Relaxed structures from a DFT study of an Al vacancy near the interface of pseudomorphic Al0.25Ga0.75N on GaN(0001)

They can include metastable forms and reference structures, such as a clean host or a free molecule. Learned potentials proposed many of the starting structures, and made any amorphous part.

A periodic cell (Al19Ga140N160, charge +3), relaxed in r2SCAN:
319
Lattice="12.7344 0 0 0 11.0283 0 0 0 25.7721" pbc="T T T"
N 3.183 1.827 0.642
N 0.005 1.824 0.699
N 6.361 1.824 0.699
N 9.55 1.826 0.667
N 1.598 4.575 0.692
N 4.768 4.575 0.691
N 7.955 4.581 0.714
N 11.145 4.581 0.714
N 0.001 7.338 0.671
N 3.183 7.339 0.72
N 6.365 7.338 0.671
N 9.55 7.341 0.715
N 1.593 10.1 0.705
N 4.773 10.1 0.705
N 7.96 10.096 0.714
N 11.141 10.096 0.714
Ga 1.599 0.911 1.345
Ga 4.767 0.911 1.345
Ga 7.962 0.91 1.347
Ga 11.138 0.91 1.347
Ga 3.183 3.652 1.348
Ga 1.586 6.418 1.349
Ga 4.78 6.418 1.349
Ga 0 9.173 1.349
Ga 6.365 9.173 1.349
Ga 0.003 3.661 1.353
Ga 6.363 3.661 1.353
Ga 9.55 3.657 1.352
Ga 7.954 6.424 1.354
Ga 11.147 6.424 1.354
Ga 3.183 9.181 1.359
Ga 9.55 9.178 1.363
N 1.595 0.914 3.292
N 4.771 0.914 3.292
N 7.958 0.914 3.294
N 11.142 0.914 3.295
N 0.002 3.668 3.297
N 3.183 3.665 3.293
N 6.364 3.668 3.297
N 9.55 3.667 3.298
N 1.59 6.422 3.295
N 4.777 6.422 3.295
N 7.956 6.427 3.3
N 11.144 6.427 3.3
N 0.001 9.181 3.296
N 3.183 9.182 3.302
N 6.365 9.181 3.296
N 9.55 9.183 3.305
Ga 0.001 1.83 3.938
Ga 3.183 1.831 3.944
Ga 6.366 1.83 3.938
Ga 9.55 1.831 3.941
Ga 1.593 4.586 3.94
Ga 4.774 4.586 3.94
Ga 7.958 4.588 3.938
Ga 11.143 4.588 3.938
Ga 0.001 7.345 3.942
Ga 3.183 7.342 3.937
Ga 6.366 7.345 3.942
Ga 9.55 7.345 3.941
Ga 1.591 10.103 3.938
Ga 4.775 10.103 3.938
Ga 7.957 10.103 3.938
Ga 11.144 10.103 3.938
N 0.001 1.836 5.892
N 3.184 1.837 5.896
N 6.366 1.836 5.892
N 9.551 1.835 5.893
N 1.593 4.592 5.894
N 4.774 4.592 5.894
N 7.958 4.592 5.892
N 11.143 4.592 5.892
N 0.001 7.35 5.895
N 3.184 7.349 5.892
N 6.366 7.35 5.895
N 9.551 7.35 5.894
N 1.592 10.108 5.892
N 4.776 10.108 5.892
N 7.959 10.107 5.891
N 11.143 10.107 5.891
Ga 1.591 0.917 6.528
Ga 4.776 0.917 6.528
Ga 7.959 0.917 6.526
Ga 11.142 0.917 6.526
Ga 0 3.674 6.528
Ga 3.184 3.675 6.53
Ga 6.367 3.674 6.528
Ga 9.551 3.674 6.526
Ga 1.592 6.431 6.528
Ga 4.775 6.431 6.528
Ga 7.959 6.431 6.526
Ga 11.142 6.431 6.526
Ga -0.001 9.19 6.525
Ga 3.184 9.189 6.524
Ga 6.368 9.19 6.525
Ga 9.551 9.189 6.527
N 1.593 0.922 8.489
N 4.775 0.922 8.489
N 7.96 0.922 8.485
N 11.142 0.922 8.485
N 0.001 3.679 8.491
N 3.184 3.68 8.494
N 6.367 3.679 8.492
N 9.551 3.678 8.486
N 1.592 6.435 8.49
N 4.776 6.435 8.49
N 7.96 6.436 8.485
N 11.142 6.436 8.485
N 0 9.195 8.485
N 3.184 9.194 8.485
N 6.368 9.195 8.485
N 9.551 9.194 8.489
Ga 3.184 1.841 9.114
Ga 6.37 1.839 9.111
Ga 9.551 1.841 9.113
Ga 12.732 1.839 9.111
Ga 1.592 4.599 9.116
Ga 4.776 4.599 9.116
Ga 7.962 4.6 9.112
Ga 11.14 4.6 9.112
Ga 3.184 7.357 9.11
Ga 6.371 7.358 9.108
Ga 9.551 7.355 9.112
Ga 12.732 7.358 9.108
Ga 1.591 10.111 9.111
Ga 4.777 10.111 9.111
Ga 7.959 10.114 9.114
Ga 11.143 10.114 9.114
N 3.184 1.847 11.089
N 6.371 1.841 11.078
N 9.552 1.845 11.079
N 12.732 1.841 11.078
N 1.593 4.604 11.094
N 4.776 4.604 11.095
N 7.964 4.605 11.08
N 11.14 4.605 11.08
N 3.184 7.364 11.08
N 6.372 7.364 11.073
N 9.552 7.358 11.079
N 12.732 7.364 11.073
N 1.591 10.116 11.078
N 4.778 10.116 11.078
N 7.957 10.12 11.082
N 11.146 10.12 11.082
Ga 1.585 0.922 11.693
Ga 4.783 0.922 11.693
Ga 7.963 0.927 11.708
Ga 11.14 0.927 11.708
Ga 3.184 3.684 11.696
Ga 6.378 3.677 11.684
Ga 9.552 3.68 11.703
Ga 12.725 3.677 11.684
Ga 7.96 6.444 11.701
Ga 11.143 6.444 11.701
Ga 1.587 6.454 11.688
Ga 4.781 6.455 11.688
Ga -0.001 9.2 11.705
Ga 3.184 9.205 11.695
Ga 6.369 9.2 11.705
Ga 9.552 9.199 11.692
N 1.617 0.942 13.67
N 4.752 0.942 13.67
N 7.987 0.952 13.688
N 11.116 0.952 13.688
N 9.552 3.649 13.68
N 3.184 3.659 13.726
N 6.379 3.676 13.656
N 12.723 3.676 13.656
N 1.557 6.48 13.67
N 4.812 6.48 13.67
N 7.928 6.463 13.677
N 11.175 6.463 13.677
N 0.003 9.175 13.683
N 3.184 9.212 13.665
N 6.365 9.175 13.683
N 9.551 9.204 13.653
Al 3.184 1.814 14.207
Ga 1.55 4.635 14.209
Ga 4.819 4.635 14.209
Ga 0.005 1.837 14.288
Ga 6.364 1.837 14.288
Al 9.552 1.848 14.274
Ga 7.97 4.611 14.272
Ga 11.134 4.611 14.272
Ga 3.184 7.375 14.264
Al 6.378 7.378 14.263
Ga 9.552 7.368 14.274
Al 12.725 7.378 14.263
Ga 1.59 10.125 14.29
Ga 4.779 10.125 14.29
Ga 7.963 10.123 14.28
Ga 11.14 10.123 14.28
N 3.184 1.852 16.14
N 9.552 1.844 16.183
N 1.547 4.609 16.243
N 4.822 4.61 16.242
N 7.924 4.588 16.245
N 11.179 4.589 16.245
N 0.001 7.378 16.171
N 3.184 7.405 16.238
N 6.368 7.379 16.171
N 9.552 7.402 16.245
N 7.99 10.107 16.249
N 11.114 10.107 16.249
N 0.036 1.873 16.284
N 6.333 1.874 16.284
N 1.634 10.133 16.279
N 4.735 10.133 16.279
Ga 3.184 3.707 16.381
Ga 7.958 0.93 16.846
Ga 11.145 0.929 16.846
Al 6.376 3.68 16.819
Ga 9.552 3.679 16.823
Al 12.727 3.68 16.819
Ga 1.583 6.479 16.812
Ga 4.785 6.479 16.812
Ga 7.957 6.454 16.831
Ga 11.146 6.454 16.831
Ga 0 9.215 16.839
Al 3.184 9.203 16.843
Ga 6.368 9.216 16.839
Al 9.551 9.206 16.837
Ga 1.649 0.955 16.879
Ga 4.719 0.955 16.879
N 0.004 3.668 18.718
N 6.363 3.668 18.718
N 3.184 9.148 18.735
N 9.551 9.213 18.735
N 7.938 0.961 18.812
N 11.164 0.96 18.812
N 9.552 3.634 18.788
N 1.556 6.479 18.784
N 4.811 6.48 18.784
N 7.92 6.464 18.798
N 11.182 6.464 18.798
N 0.024 9.202 18.804
N 6.344 9.203 18.804
N 1.895 0.982 18.929
N 4.472 0.982 18.93
Al 9.551 1.836 19.409
Ga 0.063 1.861 19.445
Ga 6.305 1.862 19.445
Ga 8.003 4.608 19.412
Ga 11.1 4.608 19.413
Ga 3.184 7.353 19.435
Al 6.395 7.411 19.408
Ga 9.551 7.38 19.411
Al 12.708 7.411 19.408
Ga 1.65 10.076 19.448
Ga 4.717 10.076 19.448
Ga 7.962 10.124 19.419
Ga 11.14 10.123 19.419
N 3.184 1.697 19.46
Ga 1.279 4.775 19.506
Ga 5.09 4.776 19.506
N 3.184 1.726 21.014
N 9.551 1.825 21.288
N 1.557 4.553 21.342
N 4.809 4.553 21.342
N 0.004 7.33 21.286
N 6.363 7.33 21.286
N 0.012 1.858 21.366
N 6.356 1.858 21.366
N 7.922 4.56 21.354
N 11.18 4.56 21.354
N 3.184 7.362 21.369
N 9.551 7.377 21.36
N 1.627 10.04 21.377
N 4.74 10.04 21.377
N 7.99 10.076 21.365
N 11.111 10.076 21.365
Ga 1.584 0.863 21.935
Ga 4.783 0.863 21.935
Ga 3.183 3.606 21.868
Ga 7.974 0.902 21.984
Ga 11.127 0.901 21.984
Al 6.389 3.642 22
Ga 9.55 3.649 21.988
Al 12.712 3.642 22
Ga 1.586 6.448 22.011
Ga 4.781 6.448 22.011
Ga 7.957 6.425 21.986
Ga 11.144 6.425 21.986
Al 3.183 9.159 22.008
Ga 6.381 9.159 21.995
Al 9.551 9.177 21.984
Ga 12.72 9.159 21.995
N 3.183 3.589 23.823
N 1.64 0.923 23.874
N 4.726 0.923 23.874
N 7.991 0.925 23.922
N 11.109 0.925 23.922
N 9.55 3.623 23.924
N 6.368 3.66 23.861
N 12.732 3.66 23.861
N 1.558 6.429 23.931
N 4.808 6.429 23.931
N 7.923 6.437 23.924
N 11.177 6.438 23.924
N -0.001 9.131 23.93
N 6.367 9.131 23.93
N 3.183 9.162 23.875
N 9.55 9.176 23.864
Ga 0.004 1.822 24.534
Al 3.183 1.815 24.527
Ga 6.362 1.822 24.534
Ga 1.595 4.561 24.525
Ga 4.772 4.561 24.525
Ga 9.55 7.345 24.548
Ga 1.597 10.089 24.54
Ga 4.77 10.089 24.54
Ga 7.965 10.091 24.549
Ga 11.135 10.091 24.549
Al 9.55 1.824 24.553
Ga 7.957 4.581 24.551
Ga 11.143 4.581 24.551
Ga 3.183 7.337 24.563
Al 6.371 7.334 24.561
Al 12.73 7.334 24.561

A periodic cell (Al19Ga140N160, charge +2, net moment 1 μB), relaxed in r2SCAN:
319
Lattice="12.7344 0 0 0 11.0283 0 0 0 25.7721" pbc="T T T"
N 3.167 1.847 0.638
N 6.342 1.844 0.683
N 9.53 1.845 0.658
N 12.721 1.847 0.699
N 1.578 4.602 0.699
N 4.756 4.599 0.689
N 7.936 4.601 0.702
N 11.126 4.603 0.712
N 3.17 7.366 0.703
N 6.35 7.362 0.653
N 9.534 7.361 0.707
N 12.72 7.362 0.665
N 1.581 10.123 0.691
N 4.758 10.126 0.683
N 7.943 10.116 0.697
N 11.125 10.116 0.708
Ga 1.583 0.932 1.338
Ga 4.751 0.932 1.336
Ga 7.943 0.928 1.334
Ga 11.119 0.93 1.339
Ga 3.168 3.677 1.338
Ga 6.347 3.681 1.343
Ga 9.531 3.677 1.342
Ga 1.573 6.446 1.341
Ga 4.766 6.443 1.334
Ga 7.936 6.444 1.339
Ga 11.132 6.446 1.345
Ga 3.17 9.203 1.345
Ga 6.35 9.194 1.333
Ga 12.722 9.195 1.34
Ga 12.719 3.685 1.351
Ga 9.534 9.198 1.352
N 1.585 0.926 3.287
N 4.761 0.925 3.284
N 7.947 0.925 3.285
N 11.131 0.926 3.289
N 3.173 3.677 3.286
N 6.355 3.679 3.29
N 9.539 3.679 3.291
N 12.725 3.681 3.296
N 1.581 6.438 3.29
N 4.767 6.437 3.285
N 7.946 6.439 3.289
N 11.135 6.44 3.294
N 3.175 9.197 3.291
N 6.355 9.194 3.284
N 9.54 9.196 3.298
N 12.727 9.194 3.289
Ga 3.174 1.843 3.938
Ga 6.356 1.841 3.932
Ga 9.54 1.842 3.936
Ga 12.725 1.842 3.934
Ga 1.584 4.6 3.934
Ga 4.765 4.599 3.932
Ga 7.948 4.599 3.932
Ga 11.132 4.6 3.934
Ga 3.175 7.356 3.931
Ga 6.356 7.357 3.934
Ga 9.54 7.356 3.935
Ga 12.726 7.357 3.938
Ga 1.583 10.115 3.934
Ga 4.767 10.115 3.933
Ga 7.947 10.114 3.932
Ga 11.135 10.114 3.933
N 3.18 1.839 5.89
N 6.363 1.838 5.886
N 9.547 1.838 5.889
N 12.732 1.839 5.888
N 1.589 4.596 5.888
N 4.771 4.596 5.886
N 7.954 4.595 5.886
N 11.14 4.596 5.889
N 3.18 7.353 5.886
N 6.362 7.353 5.887
N 9.547 7.352 5.889
N 12.732 7.354 5.891
N 1.589 10.111 5.888
N 4.772 10.111 5.886
N 7.954 10.11 5.886
N 11.141 10.11 5.888
Ga 1.589 0.919 6.528
Ga 4.773 0.919 6.527
Ga 7.955 0.919 6.525
Ga 11.141 0.92 6.526
Ga 3.18 3.677 6.528
Ga 6.363 3.677 6.525
Ga 9.547 3.677 6.525
Ga 12.732 3.677 6.528
Ga 1.59 6.434 6.528
Ga 4.771 6.433 6.526
Ga 7.955 6.433 6.525
Ga 11.14 6.434 6.526
Ga 3.181 9.19 6.527
Ga 6.364 9.191 6.525
Ga 9.548 9.191 6.525
Ga 12.732 9.192 6.527
N 1.596 0.916 8.486
N 4.779 0.915 8.485
N 7.962 0.916 8.483
N 11.148 0.917 8.485
N 0.004 3.673 8.489
N 3.186 3.673 8.486
N 6.368 3.673 8.485
N 9.554 3.674 8.484
N 1.596 6.429 8.487
N 4.776 6.429 8.485
N 7.961 6.429 8.482
N 11.147 6.43 8.485
N 0.005 9.188 8.486
N 3.186 9.186 8.488
N 6.37 9.186 8.483
N 9.555 9.188 8.485
Ga 0.006 1.834 9.121
Ga 3.188 1.835 9.117
Ga 6.372 1.834 9.116
Ga 9.556 1.835 9.114
Ga 1.597 4.592 9.122
Ga 4.777 4.591 9.12
Ga 7.963 4.592 9.116
Ga 11.146 4.593 9.118
Ga 0.005 7.35 9.118
Ga 3.187 7.348 9.122
Ga 6.37 7.347 9.114
Ga 9.554 7.347 9.114
Ga 1.596 10.108 9.121
Ga 4.78 10.105 9.117
Ga 7.962 10.106 9.114
Ga 11.149 10.107 9.117
N 0.015 1.831 11.087
N 3.195 1.831 11.08
N 6.379 1.829 11.08
N 9.565 1.831 11.075
N 1.605 4.589 11.089
N 4.779 4.587 11.086
N 7.967 4.587 11.08
N 11.152 4.59 11.083
N 0.012 7.348 11.08
N 3.191 7.344 11.089
N 6.373 7.341 11.075
N 9.56 7.342 11.076
N 1.602 10.108 11.087
N 4.787 10.101 11.081
N 7.967 10.102 11.077
N 11.159 10.105 11.082
Ga 1.607 0.916 11.718
Ga 4.788 0.91 11.703
Ga 7.974 0.912 11.704
Ga 11.156 0.914 11.711
Ga 0.01 3.67 11.707
Ga 3.192 3.664 11.718
Ga 6.374 3.669 11.702
Ga 9.56 3.668 11.707
Ga 1.599 6.426 11.718
Ga 4.784 6.423 11.714
Ga 7.967 6.426 11.706
Ga 11.154 6.43 11.709
Ga 0.014 9.184 11.715
Ga 3.193 9.185 11.706
Ga 6.378 9.177 11.706
Ga 9.564 9.182 11.693
N 9.572 9.18 13.648
N 1.651 0.935 13.7
N 4.77 0.919 13.675
N 8.012 0.926 13.675
N 11.14 0.932 13.685
N 3.194 3.617 13.7
N 9.563 3.633 13.676
N 0.016 3.668 13.672
N 6.371 3.664 13.666
N 1.575 6.436 13.695
N 4.813 6.43 13.69
N 7.94 6.438 13.675
N 11.19 6.447 13.679
N 6.383 9.136 13.677
N 0.026 9.152 13.691
N 3.196 9.185 13.671
Ga 0.024 1.831 14.296
Al 3.226 1.813 14.278
Ga 6.389 1.82 14.274
Al 9.573 1.831 14.265
Ga 1.608 4.581 14.298
Ga 4.778 4.577 14.297
Ga 7.969 4.583 14.28
Ga 11.151 4.593 14.28
Al 0.015 7.348 14.278
Ga 3.197 7.344 14.289
Al 6.379 7.332 14.269
Ga 9.562 7.342 14.277
Ga 1.61 10.113 14.3
Ga 4.801 10.097 14.277
Ga 7.98 10.094 14.271
Ga 11.16 10.101 14.282
N 3.275 1.787 16.214
N 6.404 1.848 16.248
N 9.586 1.831 16.166
N 7.926 4.556 16.247
N 11.181 4.577 16.245
N 6.37 7.315 16.17
N 0.022 7.357 16.184
N 9.558 7.374 16.242
N 8.015 10.069 16.233
N 11.136 10.085 16.249
N 0.05 1.869 16.288
N 4.783 4.538 16.293
N 1.589 4.552 16.291
N 3.196 7.388 16.261
N 1.652 10.128 16.297
N 4.782 10.068 16.251
Ga 8.012 0.896 16.823
Ga 11.164 0.913 16.838
Al 6.371 3.648 16.833
Ga 9.557 3.662 16.834
Al 12.73 3.683 16.847
Ga 1.603 6.434 16.843
Ga 4.782 6.412 16.845
Ga 7.964 6.415 16.838
Ga 11.158 6.439 16.84
Ga 6.406 9.145 16.825
Ga 0.025 9.195 16.848
Al 3.21 9.192 16.838
Al 9.575 9.175 16.831
Ga 4.864 0.865 16.905
Ga 1.67 0.964 16.855
Ga 3.18 3.59 16.855
N 6.321 3.598 18.728
N 12.686 3.714 18.74
N 3.234 9.241 18.734
N 9.581 9.181 18.726
N 8.024 0.906 18.781
N 11.137 0.944 18.803
N 9.535 3.635 18.796
N 4.777 6.375 18.812
N 7.917 6.42 18.799
N 1.574 6.46 18.808
N 11.185 6.481 18.801
N 6.397 9.107 18.783
N 0.064 9.22 18.815
N 1.791 1.204 18.954
N 3.032 3.369 18.953
Ga 6.342 1.729 19.325
Ga 4.857 10.17 19.328
Al 9.549 1.839 19.401
Ga 12.665 1.929 19.446
Ga 4.785 4.513 19.444
Ga 1.48 4.632 19.446
Ga 7.931 4.56 19.403
Ga 11.097 4.631 19.413
Al 6.358 7.312 19.4
Al 0.007 7.389 19.406
Ga 3.201 7.369 19.414
Ga 9.541 7.354 19.404
Ga 1.677 10.134 19.448
Ga 7.991 10.077 19.39
Ga 11.151 10.112 19.414
N 2.791 2.069 19.559
N 3.012 1.94 20.965
N 9.52 1.848 21.284
N 6.323 1.873 21.29
N 6.343 7.354 21.282
N 12.716 7.379 21.288
N 4.725 10.121 21.292
N 7.978 10.092 21.344
N 12.677 1.911 21.373
N 1.502 4.617 21.372
N 4.776 4.576 21.364
N 7.892 4.574 21.352
N 11.138 4.598 21.363
N 3.17 7.412 21.358
N 9.528 7.396 21.357
N 1.615 10.118 21.367
N 11.093 10.103 21.362
Ga 1.508 0.933 21.94
Ga 4.781 0.912 21.897
Ga 3.13 3.744 21.94
Ga 6.361 9.186 21.95
Ga 7.944 0.919 21.951
Ga 11.085 0.928 21.985
Al 6.344 3.672 21.956
Ga 9.519 3.678 21.975
Al 12.682 3.709 21.998
Ga 7.934 6.439 21.969
Ga 1.56 6.484 21.985
Ga 4.766 6.455 21.975
Ga 11.126 6.458 21.977
Al 3.179 9.21 21.96
Al 9.534 9.193 21.971
Ga 12.707 9.197 21.98
N 4.69 0.965 23.837
N 6.343 3.679 23.837
N 3.17 9.204 23.839
N 7.962 0.95 23.899
N 11.083 0.95 23.925
N 1.611 0.965 23.871
N 3.153 3.635 23.87
N 9.526 3.646 23.92
N 12.705 3.694 23.869
N 1.54 6.47 23.924
N 4.789 6.458 23.914
N 7.903 6.461 23.915
N 11.16 6.469 23.924
N 6.34 9.164 23.897
N 9.531 9.201 23.855
N 12.72 9.167 23.921
Al 9.522 1.849 24.541
Al 3.155 1.853 24.523
Ga 6.339 1.853 24.513
Ga 12.706 1.86 24.532
Ga 1.561 4.608 24.532
Ga 4.76 4.596 24.518
Ga 7.93 4.602 24.531
Ga 11.115 4.611 24.544
Ga 3.169 7.371 24.535
Al 6.348 7.362 24.535
Ga 9.529 7.367 24.536
Al 12.715 7.367 24.549
Ga 1.583 10.121 24.521
Ga 4.75 10.122 24.513
Ga 7.942 10.116 24.526
Ga 11.117 10.116 24.54

A periodic cell (Al19Ga140N160, charge +2, net moment 1 μB), relaxed in r2SCAN:
319
Lattice="12.7344 0 0 0 11.0283 0 0 0 25.7721" pbc="T T T"
N 3.182 1.82 0.637
N 0.004 1.822 0.689
N 6.359 1.822 0.689
N 9.549 1.822 0.659
N 1.596 4.571 0.684
N 4.767 4.571 0.684
N 7.953 4.576 0.701
N 11.145 4.576 0.701
N 0.001 7.332 0.659
N 3.182 7.334 0.702
N 6.362 7.332 0.659
N 9.549 7.337 0.708
N 1.592 10.095 0.698
N 4.771 10.095 0.698
N 7.958 10.092 0.708
N 11.139 10.092 0.708
Ga 1.596 0.907 1.337
Ga 4.767 0.907 1.337
Ga 7.96 0.907 1.337
Ga 11.137 0.907 1.337
Ga 3.181 3.649 1.337
Ga 0.001 3.659 1.344
Ga 6.362 3.659 1.344
Ga 9.549 3.655 1.339
Ga 1.585 6.415 1.337
Ga 4.777 6.415 1.337
Ga 7.951 6.419 1.341
Ga 11.146 6.419 1.341
Ga 3.181 9.174 1.347
Ga 6.364 9.167 1.339
Ga 12.733 9.167 1.339
Ga 9.549 9.174 1.355
N 1.593 0.911 3.286
N 4.77 0.911 3.286
N 7.957 0.912 3.288
N 11.14 0.912 3.288
N 0 3.666 3.29
N 3.181 3.662 3.285
N 6.363 3.666 3.29
N 9.549 3.665 3.289
N 1.588 6.421 3.286
N 4.774 6.421 3.286
N 7.954 6.424 3.29
N 11.143 6.424 3.29
N -0.001 9.178 3.289
N 3.181 9.18 3.293
N 6.363 9.178 3.289
N 9.549 9.181 3.3
Ga 3.181 1.829 3.938
Ga 6.364 1.829 3.933
Ga 9.549 1.829 3.936
Ga 12.733 1.829 3.933
Ga 1.591 4.585 3.933
Ga 4.772 4.585 3.933
Ga 7.957 4.586 3.932
Ga 11.141 4.586 3.932
Ga 3.182 7.341 3.931
Ga 6.364 7.343 3.936
Ga 9.549 7.342 3.935
Ga 12.733 7.342 3.936
Ga 1.589 10.101 3.933
Ga 4.773 10.101 3.933
Ga 7.955 10.102 3.934
Ga 11.142 10.102 3.934
N 3.182 1.836 5.889
N 6.365 1.836 5.887
N 9.549 1.836 5.889
N 12.733 1.836 5.887
N 1.59 4.593 5.887
N 4.773 4.593 5.887
N 7.957 4.592 5.887
N 11.141 4.592 5.887
N 9.549 7.35 5.889
N 3.182 7.35 5.886
N 6.365 7.35 5.889
N 12.733 7.35 5.889
N 1.59 10.108 5.887
N 4.773 10.108 5.887
N 7.956 10.108 5.888
N 11.141 10.108 5.888
Ga 1.589 0.918 6.527
Ga 4.774 0.918 6.527
Ga 7.956 0.918 6.527
Ga 11.141 0.918 6.527
Ga 3.182 3.675 6.527
Ga 6.365 3.674 6.526
Ga 9.549 3.675 6.526
Ga 12.732 3.674 6.526
Ga 1.59 6.432 6.525
Ga 4.773 6.432 6.525
Ga 7.957 6.431 6.526
Ga 11.14 6.431 6.526
Ga 3.182 9.189 6.526
Ga 6.365 9.19 6.526
Ga 9.549 9.19 6.526
Ga 12.732 9.19 6.526
N 1.59 0.925 8.485
N 4.773 0.925 8.485
N 7.956 0.925 8.486
N 11.141 0.925 8.486
N 3.181 3.682 8.485
N 6.365 3.681 8.486
N 9.549 3.681 8.485
N 12.732 3.681 8.486
N 1.59 6.439 8.484
N 4.773 6.439 8.484
N 7.957 6.438 8.484
N 11.141 6.438 8.484
N 3.181 9.197 8.486
N 6.364 9.198 8.485
N 9.549 9.197 8.487
N 12.733 9.198 8.485
Ga 3.182 1.844 9.116
Ga 6.365 1.843 9.12
Ga 9.549 1.844 9.118
Ga 12.733 1.843 9.12
Ga 1.589 4.602 9.116
Ga 4.774 4.602 9.116
Ga 7.958 4.601 9.118
Ga 11.14 4.601 9.118
Ga 3.182 7.359 9.117
Ga 6.366 7.36 9.114
Ga 9.549 7.357 9.116
Ga 12.732 7.36 9.114
Ga 1.589 10.117 9.119
Ga 4.774 10.117 9.119
Ga 7.956 10.117 9.119
Ga 11.142 10.117 9.119
N 0 1.847 11.086
N 6.363 1.847 11.086
N 9.549 1.849 11.081
N 3.182 1.853 11.079
N 1.589 4.61 11.08
N 4.774 4.61 11.08
N 7.958 4.606 11.083
N 11.14 4.606 11.083
N 3.182 7.367 11.081
N 6.366 7.369 11.075
N 9.549 7.362 11.078
N 12.732 7.368 11.075
N 1.589 10.128 11.085
N 4.774 10.128 11.085
N 7.954 10.126 11.084
N 11.144 10.125 11.084
Ga 1.594 0.936 11.716
Ga 4.769 0.936 11.716
Ga 7.957 0.934 11.717
Ga 11.14 0.934 11.717
Ga 3.182 3.692 11.703
Ga 6.365 3.687 11.704
Ga 9.549 3.686 11.713
Ga 12.733 3.687 11.704
Ga 1.587 6.45 11.705
Ga 4.776 6.45 11.705
Ga 7.956 6.447 11.707
Ga 11.142 6.447 11.707
Ga -0.001 9.205 11.711
Ga 3.182 9.208 11.702
Ga 6.364 9.205 11.711
Ga 9.549 9.203 11.698
N 1.632 0.964 13.698
N 4.731 0.964 13.698
N 7.982 0.959 13.694
N 11.116 0.959 13.694
N 0.002 3.688 13.669
N 3.182 3.672 13.673
N 6.361 3.688 13.669
N 9.549 3.656 13.685
N 1.558 6.473 13.675
N 4.806 6.473 13.675
N 7.925 6.468 13.677
N 11.173 6.468 13.677
N 0.004 9.182 13.685
N 3.181 9.218 13.666
N 6.359 9.182 13.685
N 9.549 9.209 13.655
Ga 0.007 1.851 14.299
Al 3.182 1.888 14.277
Ga 6.356 1.851 14.299
Al 9.549 1.855 14.282
Ga 1.593 4.621 14.275
Ga 4.77 4.621 14.275
Ga 7.957 4.612 14.283
Ga 11.141 4.612 14.283
Ga 3.182 7.374 14.271
Al 6.367 7.375 14.266
Ga 9.549 7.369 14.279
Al 12.731 7.375 14.266
Ga 1.592 10.137 14.293
Ga 4.771 10.137 14.293
Ga 7.958 10.127 14.285
Ga 11.139 10.127 14.285
N 9.549 1.848 16.189
N 3.182 1.943 16.212
N 1.559 4.616 16.249
N 4.804 4.617 16.25
N 3.182 7.418 16.233
N 6.369 7.386 16.166
N 9.549 7.403 16.244
N 12.729 7.386 16.166
N 0.035 1.876 16.297
N 6.329 1.876 16.297
N 7.919 4.587 16.252
N 11.179 4.587 16.252
N 1.631 10.141 16.284
N 4.732 10.141 16.284
N 7.988 10.112 16.252
N 11.11 10.112 16.252
Ga 7.953 0.935 16.85
Ga 11.145 0.934 16.85
Al 0.009 3.695 16.834
Al 6.354 3.695 16.834
Ga 9.549 3.686 16.842
Ga 1.578 6.481 16.824
Ga 4.785 6.482 16.824
Ga 7.951 6.454 16.833
Ga 11.146 6.454 16.833
Al 3.181 9.203 16.84
Ga 6.368 9.212 16.838
Al 9.549 9.205 16.84
Ga 12.729 9.212 16.838
Ga 1.663 0.968 16.854
Ga 4.7 0.968 16.854
Ga 3.182 3.776 16.91
N 0.063 3.681 18.729
N 6.3 3.68 18.729
N 3.181 9.158 18.732
N 9.548 9.206 18.737
N 7.934 0.956 18.817
N 11.164 0.955 18.817
N 9.549 3.643 18.802
N 1.553 6.478 18.783
N 4.81 6.478 18.783
N 7.921 6.457 18.794
N 11.176 6.457 18.794
N 0.008 9.174 18.804
N 6.355 9.175 18.804
N 1.932 0.955 18.952
N 4.431 0.956 18.952
Ga 1.677 4.612 19.327
Ga 4.686 4.613 19.327
Al 9.549 1.845 19.405
Ga 0.038 1.895 19.446
Ga 6.325 1.895 19.446
Ga 7.939 4.601 19.401
Ga 11.158 4.601 19.401
Ga 3.182 7.335 19.402
Al 6.371 7.351 19.401
Ga 9.549 7.361 19.404
Al 12.726 7.351 19.401
Ga 1.623 10.015 19.445
Ga 4.74 10.015 19.445
Ga 7.96 10.112 19.418
Ga 11.137 10.112 19.418
N 3.182 1.39 19.558
N 3.181 1.644 20.965
N 9.549 1.819 21.286
N 1.574 4.535 21.292
N 4.789 4.535 21.292
N 7.917 4.554 21.349
N 11.18 4.554 21.349
N 6.365 7.323 21.285
N 12.732 7.323 21.285
N 0.008 1.852 21.364
N 6.355 1.852 21.364
N 3.181 7.356 21.352
N 9.549 7.372 21.357
N 1.621 10.029 21.371
N 4.741 10.029 21.371
N 7.988 10.072 21.366
N 11.109 10.071 21.366
Ga 1.554 0.845 21.938
Ga 4.808 0.845 21.938
Ga 3.181 3.678 21.895
Ga 7.975 0.899 21.977
Ga 11.122 0.899 21.977
Al 0.002 3.661 21.956
Al 6.361 3.661 21.956
Ga 9.549 3.652 21.967
Ga 1.583 6.413 21.958
Ga 4.78 6.413 21.958
Ga 7.955 6.415 21.971
Ga 11.142 6.415 21.971
Al 3.181 9.139 21.996
Ga 6.385 9.14 21.986
Ga 12.712 9.14 21.986
Al 9.548 9.168 21.976
N 3.181 3.58 23.836
N 0.001 3.657 23.837
N 6.361 3.657 23.837
N 1.639 0.916 23.869
N 4.724 0.916 23.869
N 7.989 0.92 23.918
N 11.108 0.92 23.918
N 9.548 3.617 23.913
N 1.556 6.419 23.903
N 4.806 6.419 23.903
N 7.922 6.432 23.917
N 11.175 6.432 23.917
N 6.365 9.125 23.925
N 12.732 9.125 23.925
N 3.181 9.157 23.867
N 9.548 9.171 23.86
Ga 0.001 1.826 24.519
Al 3.182 1.807 24.522
Ga 6.362 1.826 24.519
Al 9.549 1.822 24.542
Ga 1.587 4.56 24.514
Ga 4.776 4.561 24.514
Ga 7.953 4.574 24.53
Ga 11.144 4.574 24.53
Ga 3.181 7.321 24.535
Al 6.365 7.324 24.541
Ga 9.549 7.337 24.537
Al 12.732 7.324 24.541
Ga 1.595 10.078 24.531
Ga 4.768 10.078 24.531
Ga 7.963 10.086 24.54
Ga 11.134 10.086 24.54
